formula, space group, system, functional, remark, result
amorphous Al2O3 with 7.2 OH per nm², -, "reaction O-H* + PH2(tBu) → O-PH(tBu)* + H2 (PH2(tBu) = (tert-butyl)phosphine), 1.11 nm² cell, gas at 10 Pa", transition-state theory on HSE06-D3(BJ)//r²SCAN+rVV10, r2SCAN+rVV10 missed its lab check on sticking probabilities; a lower path may exist; one patch of a glass that a learned potential made; the slab has a lower form; with estimated vibrations, "E_a(from adsorbed state, 250 °C) in the Arrhenius rate law 2.49 eV; base-10 logarithm of the unimolecular rate constant from the adsorbed state in s⁻¹ at 250 °C -12.3; log10 of the backward rate constant (s⁻¹) at 250 °C -7.2; log10 of the reactive sticking coefficient at 250 °C -20.5"
Ir(111)-(2×2) with 0.25 ML of O in fcc sites, -, "surface Ir atom (bonded to H, O and 9 Ir; 1.2 Å below the adsorbate-free surface's top heavy atom; one of 2 alike) beside reacted H2 (split into 2 × H (on Ir)), adsorbed at a surface density of 0.98 × 10¹⁴ per cm²", r²SCAN+rVV10, other products may be lower, bond length d(Ir-H) 1.92 Å; bond length d(Ir-O) 2.04 Å; shortest Ir–Ir bond length 2.62 Å; maximum bond distance r_max(Ir–Ir) 2.84 Å
HfSiO₄ (hafnium silicate), I4₁/amd, "silicon-site vacancy, spin-3/2 center with charge +1, near-Cs symmetry", DD-PBE0 on HSE06 geometries, "this charge is never the stable one; a lower, rearranged state exists; the state is in doubt; the ground state is unsure", N↑ − N↓ summed over all Hf atoms -0.03 electrons; N↑ − N↓ summed over all O atoms 3.04 electrons; N↑ − N↓ summed over all Si atoms -0.01 electrons
"bare Si(100), with buckled dimers (p(2×2))", -, "band of the rock of CH3 bonded to Si (mixed with the antisymmetric Si-C stretch of CH3 bonded to Si; the 3rd highest in wavenumber of 3 such; 3 modes per cell) at the reacting site after the step SiMe3Cl → SiMe3* + Cl*, 1.2 nm² cell", DFT (PBEsol), not checked against measurements; the product may have lower forms, IR intensity per cell with the field normal to the surface 0.4 km/mol
ZrSi₂ (zirconium disilicide), Cmcm, "(110) facet, outer planes as cut: Zr/Zr/Si/Si at depths of 0.0/0.8/1.3/2.0 Å, axes: 3.7 × 14.8 × 3.7 Å", rev-vdW-DF2, not checked against measurements, surface energy per unit area (at mid-range chemical potentials) 2.9 J/m^2; surface energy per unit area (Si-poor limit) 2.8 J/m^2; surface energy per unit area (Si-rich limit) 2.9 J/m^2
"silanol-terminated SiO₂ (α-cristobalite, (101) face) with 4.9 single ≡Si–OH sites per nm²", -, "Zr atom (in C8H26N4Zr; bonded to 4 N, and to 2 O of the surface) of reacted Zr(NMe2)4 (turned into C8H26N4Zr (with H2 from the slab, on O)), adsorbed at a surface density of 0.61 × 10¹⁴ per cm²", r²SCAN ΔSCF on r²SCAN+rVV10 geometries, not checked against measurements; other products may be lower; less sure for a transition metal in a compound, core-level Zr 3d5/2 binding-energy shift (relative to Zr bonded to 4 N in gaseous Zr(NMe2)4) 1.72 eV; initial-state part of the Zr 3d5/2 shift (relative to Zr bonded to 4 N in gaseous Zr(NMe2)4) 2.18 eV; final-state (screening) part of the Zr 3d5/2 shift (relative to Zr bonded to 4 N in gaseous Zr(NMe2)4) -0.46 eV
the aqueous oxidation of the Ge-H bond of Ge(SiH3)2(OH)-H (a cluster model of SiGe) by HO2⁻, -, "3 further explicit waters, etchant at 1 mol/L, multistep oxidation", r²SCAN-D4/SMD//B3LYP-D4, this method missed its lab check; ωB97M-V's barriers for Ge and SiGe are far above those from measured etch rates, "effective activation Gibbs energy at 25 °C (maximum rise above the lowest preceding minimum, reactants included) 72.1 kJ mol⁻¹; per-bond log10 TST rate (rate in s⁻¹) for 1 M etchant at T = 25 °C 0.2"
amorphous In-Zn-O with In:Zn = 1:3, -, "O atom (neighbours Zn at 1.94 Å (which has 4 O), Zn at 1.96 Å (3 O), In at 2.20 Å (5 O), Zn at 2.21 Å (5 O); 2.81 Å from the defect) at an O vacancy (charge +1; the missing O was bonded to 1 In and 3 Zn; nearest metals Zn at 1.9 Å, Zn at 2.0 Å, Zn at 2.1 Å, In at 2.2 Å and Zn at 3.1 Å)", HSE06 on r²SCAN geometries, not checked against measurements; a learned potential made the glass; it may ionize in a larger cell; this form is never the stable one in HSE06, ¹⁷O isotropic hyperfine coupling constant -48.3 MHz; ¹⁷O hyperfine principal value (smallest in magnitude) -38.1 MHz; principal value of A(¹⁷O) with the second-largest magnitude -38.4 MHz; ¹⁷O hyperfine tensor eigenvalue of greatest magnitude -68.2 MHz
clean (110)-oriented RuAl surface, -, "Ga atom (bonded to 2 C, and to 2 Ru and Al of the surface) of intact adsorbed GaEt3, adsorbed at a surface density of 1.00 × 10¹⁴ per cm²", PBEsol ΔSCF on r²SCAN+rVV10 geometries, "not checked against measurements; partly dissociated, with a bond stretched by over 18%; at best metastable, as a reacted form is lower", "core-level Ga 2p3/2 binding-energy shift (relative to Ga bonded to 3 C in gaseous GaEt3, after adding the adsorbate-free surface's work function) -1.75 eV"
Si (Fd-3m) substitutionally doped with 1.5×10²¹ cm⁻³ B (3.12 at.%), -, "periodic neutral impurities, r2SCAN lattice of the undoped host, spin-orbit coupling neglected", HSE06 on r²SCAN geometries, this method missed its lab check, "calculated host band gap change from the same number of free holes alone (jellium countercharge, no dopant atoms) 0.004 eV; optical mass m_opt with the acceptors replaced by host atoms and jellium at the same hole count 0.393 m0; unscreened free-carrier plasma energy of the dopant-free host under p-type jellium doping to the same carrier concentration 2.33 eV"
a-In–Ga–Zn–O with cation ratio In:Ga:Zn = 10:1:1, -, "O atom (bonded to 2 In and 2 Zn at 1.91 to 2.21 Å), pristine, quenched model 2", HSE06 on r²SCAN geometries, such values missed their lab check; a learned potential made the glass, electric quadrupole coupling constant C_Q of the O-17 nucleus 2.99 MHz
"La–Pt pair (neutral atoms, isolated)", -, "lowest state found, E_int/V_nn, with V_nn the nuclear repulsion energy", scalar-relativistic r²SCAN, "not checked against measurements; r2SCAN's free La atom has a configuration that isn't the lowest in ωB97M-V; lacks spin-orbit coupling, which matters here", V(r)/[Z₁Z₂e²/(4πε₀r)] at a separation of 2 Å -0.000143; V(r)/[Z₁Z₂e²/(4πε₀r)] at a separation of 2.2 Å -0.000211
amorphous In-Ga-Zn oxide (In:Ga:Zn = 1:2:1), -, "Ga atom (bonded to 4 O; 3.70 Å from the defect) at interstitial H (charge -1; as a hydroxyl; nearest metals Ga at 2.4 Å, Zn at 2.5 Å, Zn at 2.5 Å, In at 2.6 Å and Ga at 2.8 Å)", r2SCAN meta-GGA, "not checked against measurements; a learned potential made the glass; metals trap two of the electrons, and in HSE06 such forms are almost never as stable as charge +1; without the cell's charged background, about 0.2 eV higher per unit of positive charge; with the core hole its sign may differ", initial-state Ga 1s core-level binding energy shift relative to the Ga average in the defect-free film -0.09 eV; initial-state Ga 1s core-level binding energy shift relative to the same atom in the defect-free structure -0.11 eV
gaseous IrO(OH), -, name: hydroxooxoiridium, binary-encounter-Bethe (BEB) theory on Hartree-Fock orbitals with an ωB97M-V threshold, not checked against measurements; Hartree-Fock's electronic state may differ from DFT's, total electron-impact ionization cross section Q_ion(70 eV) 7.79 Å²; total electron-impact ionization cross section Q_ion(100 eV) 7.90 Å²; total electron-impact ionization cross section Q_ion(200 eV) 6.72 Å²; total electron-impact ionization cross section Q_ion(500 eV) 4.19 Å²; total electron-impact ionization cross section Q_ion(1000 eV) 2.60 Å²
polar Pca2₁ ZrO₂ with cation-site Sc and anion-site F fractions of 3.12% and 1.56% respectively, -, "fully relaxed Zr₃₁ScO₆₃F supercell, one special quasi-random structure", r²SCAN+rVV10, -, average Bader charge of Sc 2.14 e; average Bader charge of Zr 2.69 e; average Bader charge of O -1.34 e; average Bader charge of F -0.82 e
zinc-blende GaAs, F-43m, interstitial Pt, DD-RSH-CAM, a lower state may be missing; a further charge may be stable; this method missed its lab check, lowest stable charge state q 0.00 e
amorphous InGaZnO₄ generated with a cooling rate of 3 K/ps, -, "In atom (bonded to 5 O; 3.38 Å from the defect) at an O vacancy holding one H (charge -1; as H on metal; the missing O was bonded to 2 In and 1 Zn; nearest metals In at 1.8 Å, In at 1.8 Å, Zn at 2.0 Å, Ga at 3.0 Å and Ga at 3.4 Å)", LAK on r²SCAN geometries, "such values missed their lab check, which had only other elements; a learned potential made the glass; metals trap two of the electrons, and in HSE06 such forms are almost never as stable as charge +1", quadrupole coupling constant C_Q of ¹¹⁵In -393 MHz
SiO₂ over Si₃N₄ (model #2), -, N atom (bonded to 3 Si at 1.72 to 1.74 Å; 0.4 Å into the amorphous SiO2 from the interface) in a stack, HSE06 hybrid DFT, one small model of the interface, net charge on N from ground-state IAO population analysis -1.15 e
TaN (tantalum nitride), Fm3̄m, "under uniaxial tension along [110], all other stress components relaxed", DFT (PBEsol), "not checked against measurements; in r2SCAN the structure is unstable, or nearly so, even before it's strained; earlier instabilities weren't tested", critical engineering strain ε_c at peak tensile stress 7.2 %
bare Ru(0001), -, "ordered monolayer of the carboxylic acid C11H5F17O2 (R-COOH → RCOO* + ½ H2, R = 1H,1H,2H,2H-perfluorodecyl), 2.65 molecules per nm², 1 per cell", rev-vdW-DF2, this kind of calculation missed its lab check, "SAM thickness (uncoated surface's top atom to molecules' top atom, H atoms excluded) 12.2 Å"
monoclinic hafnium oxide, P2₁/c, "tungsten interstitial, charge -3, spin 1/2, about C1 symmetry, nucleus: Hf with 7 O at 2.05 to 2.24 Å, 4.4 Å from the atom with the most spin", DD-PBE0 on HSE06 geometries, hardly checked against measurements for such a metal; this charge is never the stable one; the isotropic part lacks core polarization, ¹⁷⁷Hf isotropic hyperfine parameter a_iso 12.2 MHz; dipolar ¹⁷⁷Hf hyperfine coupling constant T (A∥ = a_iso + 2T) 0.72 MHz
BaHg, Pm3̄m, r2SCAN-relaxed structure, r²SCAN + SOC, -, "ρ₀ × λ, isotropic constant electron mean free path 16.6 ×10⁻¹⁶ Ω m²"
gaseous Zn(tBu)2, -, name: bis(tert-butyl)zinc, PBE0-D3(BJ)//ωB97X-D3(BJ), -, vertical IP 7.55 eV
bare Ge(100) p(2x2) slab with tilted dimers, -, "one impact of a neutral 25 eV Ar atom, incident along the normal, on a line that passes 0.78 Å from Ge 3.0 Å below the top and 1.28 Å from Ge 4.4 Å below the top, slab at 0 K", r²SCAN molecular dynamics, "not checked against measurements; one trajectory, not a mean", "kinetic energy E_k of Ar after scattering from the surface 6.47 eV; energy ratio E_1/E_0 of the scattered Ar projectile 25.9 %; θ_f (scattered Ar, from normal) 24 °; angular deflection of the scattered argon from its initial direction 156 °"
alpha-tin monoxide, P4/nmm, iron interstitial, HSE06 hybrid DFT, this charge state isn't settled, "closest iron–oxygen distance, charge state +1 2.06 Å"
C in place of one W atom 1.2 Å below the Si-terminated tetragonal WSi2(112) surface, -, C relaxes off the site, rev-vdW-DF2, "this method missed its lab check on pure metals; a host atom moved far off its site; metastable, as a structure with a displaced host atom lies lower; reference state: metastable, as a structure with a displaced host atom lies lower", segregation energy ΔE_seg referenced to a like site 5.1 Å beneath the surface (negative values favour this site) -1.67 eV
ferroelectric lithium tantalate, R3c, argon interstitial, r2SCAN meta-GGA, the guest may have taken a host atom's site, "closest argon–lithium distance, charge state +4 2.19 Å; closest argon–lithium distance, charge state +3 2.18 Å; closest argon–lithium distance, charge state +2 2.20 Å; closest argon–oxygen distance, charge state 0 2.40 Å"
gaseous In(OAc)2, -, name: bis(acetato)indium, B2GP-PLYP-D3(BJ)//ωB97X-D3(BJ), not checked against measurements, vertical IP 8.14 eV; IE_ad 6.92 eV; EA (vertical) 1.83 eV; EA_adiab 2.68 eV; vertical detachment energy (VDE) of the anion 3.43 eV
HfN (hafnium nitride), Fm3̄m, "vacancy-assisted aluminum migration, N-site substitutional–vacancy pair, vacancy also on the N site", PBEsol on r²SCAN geometries, the same calculation in r2SCAN missed its lab check, activation energy for diffusion with a frozen-in vacancy concentration 2.57 eV
"Ge–Rh pair (neutral atoms, isolated)", -, "lowest electronic state found, head-on collision, vs. center-of-mass energy", scalar-relativistic LDA, not checked against measurements, internuclear separation at closest approach for E = 1 eV 1.630 Å; internuclear separation at closest approach for E = 3 eV 1.584 Å; internuclear separation at closest approach for E = 10 eV 1.476 Å; internuclear separation at closest approach for E = 30 eV 1.313 Å; internuclear separation at closest approach for E = 100 eV 1.088 Å; internuclear separation at closest approach for E = 300 eV 0.857 Å
OH-terminated a-WO₃ (4.1 OH/nm²) as a model for tungsten native oxide, -, "reaction [C2H3O2]* + HfCl4 → Cl* + [C2H3O2]HfCl3 at a full inhibitor layer of acetic acid (bound by AcOH + OH* → C2H3O2* + H2O; 3.4 per nm²), less one molecule per cell,, 1.46 nm² supercell", r²SCAN+rVV10, not checked against measurements; one patch of a glass that a learned potential made, "reaction energy to the fully separated products, referenced to the separated reactants -0.22 eV"
monoclinic HfO2(010) between Mo(110) electrodes with 5.6 more O per nm², -, Mo atom (bonded to 13 Mo at 2.55 to 3.23 Å; 2.2 Å into the electrode from the electrode's outer plane) in a stack, LAK ΔSCF on r²SCAN geometries, atoms' shifts narrowly missed their lab check; one small model of the interface, Fermi-level-referenced Mo 3d5/2 binding energy (calibrated with one measured line) 228.14 eV; Mo 3d binding energy shift relative to the average peak position in the electrode interior -0.05 eV